compound & symmetry & system & functional & remark & result & experimental value \\
\hline
BaGa$_2$B$_2$ (barium gallium boride) & I4/mmm & - & RPBE & doubtful: it includes the strain energy of another functional's geometry & formation energy per atom 0.27 eV per atom & - \\
Ti$_2$Li$_3$SbO$_6$ & C2/m & - & MACE-MPA-0 (machine-learned potential) & doubtful: it relaxed to a cell whose proportions differ from the given one's by over 8% & lowest zone-center optical phonon frequency (negative if imaginary) -56.40 cm⁻¹ & - \\
MnFeCo$_2$ intermetallic & Imm2 & - & DFT-PBEsol & - & volume per atom 11.1 Å³/atom & - \\
SiGe & Pmma & (010) in-plane biaxial strain of +3%, no out-of-plane cell relaxation & Tersoff (force field) & - & lowest zone-center optical phonon frequency (negative if imaginary) 180.7 cm⁻¹ & - \\
Pt$_2$Cu intermetallic & I4/mcm & - & DFT-PBE & doubtful: it includes the strain energy of another functional's geometry & formation energy per atom 0.10 eV per atom & - \\
YLaC$_2$I$_2$ & Cm & - & vdW-DF-cx & - & volume per atom 25.8 Å³/atom & - \\
LaSc$_2$F$_9$ (lanthanum scandium fluoride) & Cmmm & - & DFT-PBEsol & - & computed minimum direct band gap 6.187 eV & - \\
Cs$_5$SeCl$_3$ & P$\bar{6}$2m & - & DFT (LDA) & - & formation energy per atom -1.58 eV per atom & - \\
GeBi2Sb2Te7 & P-3m1 & -3.6% biaxial strain in the (0001) plane & rev-vdW-DF2 & - & E(ε) − E(0) 20.00 meV/atom; half-trace of the in-plane stress tensor (compression negative) -2.763 GPa & - \\
purple plague (Al$_2$Au) & - & using the AuGa$_2$ cell parameters & DFT-PBEsol & - & average nearest-neighbour interatomic distance 2.635 Å; average Al-site bond length (4 nearest neighbors) 2.635 Å & - \\
In$_4$P$_3$Sb & R3m & - & DFT-PBEsol & - & VRH shear modulus G 24.17 GPa; Hill Young's modulus E$_H$ 63.68 GPa; C11 92.82 GPa; C12 46.38 GPa; C13 33.92 GPa; C33 108.8 GPa & - \\
SiIn & P6$_3$mc & - & DFT-PBE & - & formation energy per atom 0.48 eV per atom & - \\
PtCr$_2$Se$_2$Te$_4$ & P3m1 & (0001) in-plane biaxial strain of +3%, no out-of-plane cell relaxation & rev-vdW-DF2 & - & total magnetic moment per atom 0.58 μB per atom & - \\
Cs$_2$LiGaCl$_6$ (cesium lithium gallium chloride) & Fm$\bar{3}$m & at 4 GPa & PBE0 & - & computed minimum direct band gap 4.888 eV & - \\
Zn$_2$CdPb intermetallic & F$\bar{4}$3m & - & PBE+D3(BJ) & - & volume per atom 21.4 Å³/atom & - \\
TiTaNb$_2$N$_4$ (titanium tantalum niobium nitride) & P3m1 & -3% equibiaxial strain in (0001) & DFT-r2SCAN & - & volume per atom 9.9 Å³/atom & - \\
CoPt$_2$Ni intermetallic & Cmmm & - & DFT-PBE & not the ground state; doubtful: it includes the strain energy of another functional's geometry & formation energy per atom -0.05 eV per atom & - \\
SrPbCuO$_3$ (strontium lead copper oxide) & Imm2 & at 2.5 GPa & PBE+D3 & - & volume per atom 14.9 Å³/atom & - \\
Hf2NbTi2C5 & R3m & +0.75% biaxial strain in the (0001) plane & DFT-r2SCAN & - & volume per atom 11.5 Å³/atom & - \\
K$_2$NaGaP$_2$ (potassium sodium gallium phosphide) & Ibam & under uniaxial strain of +1.5% in the [010] direction & DFT-PBE & doubtful & hole eff. mass (directional harmonic avg.) 0.513 m_e & - \\
Ge$_2$Sb$_2$S$_2$Te$_3$ & Cm & at 6 GPa & GLLB-SC & - & computed minimum direct band gap 0.398 eV & - \\
NaLiSi$_2$ (sodium lithium silicide) & Imm2 & at 6 GPa & DFT-PBE & - & length of lattice vector a 4.224 Å; cell parameter along the b axis 6.849 Å; lattice constant c 5.536 Å; crystal density 1.785 g/cm^3; average nearest-neighbour interatomic distance 2.430 Å; minimum first-shell distance around Na 2.651 Å & - \\
AgCuAl intermetallic & I4mm & - & PET-OMat-S (machine-learned potential) & - & volume per atom 14.7 Å³/atom & - \\
CuInP2Se6 & - & sheet, +2% uniaxial strain along a shortest lattice vector, other dimensions held & DFT-PBEsol & - & average electron effective mass 0.16 m_e & - \\
Ni2Ga2N & P4/mmm & - & DFT-PBE & - & near-Fermi-level density of states (DOS, window half-width ≈ 0.2 eV) 0.547 states/eV per atom & - \\
TaMoPt$_2$Se$_8$ (tantalum molybdenum platinum selenide) & P$\bar{6}$m2 & under uniaxial strain of +0.8% in the [1$\bar{1}$00] direction & r2SCAN+rVV10 & - & volume per atom 21.7 Å³/atom & - \\
lacunar spinel GaV$_4$S$_8$ & F$\bar{4}$3m & -0.8% equibiaxial strain in (110) & DFT-PBEsol & - & total magnetic moment per atom 0.34 μB per atom & unstrained GaV4S8 (F-43m): saturation moment per atom 0.062 μB \\
GeSc$_2$Se$_2$Te$_2$ & I$\bar{4}$m2 & -3.6% equibiaxial strain in (001) & DFT-r2SCAN & - & average electron effective mass 0.42 m_e & - \\
TiMoN (titanium molybdenum nitride) & R3m & - & DFT-PBE & - & formation energy per atom -0.78 eV per atom & - \\
CdMgSe$_2$ (cadmium magnesium selenide) & Cm & - & DFT (LDA) & - & average electron effective mass 0.11 m_e & - \\
W3HfS8 & P-6m2 & -3% biaxial strain in the (0001) plane & GFN1-xTB (tight binding) & - & computed VBM–CBM gap 0.17 eV & - \\
GaIn$_3$Te$_2$Se$_2$ & Cm & - & DFT (LDA) & - & computed VBM–CBM gap 0.15 eV & - \\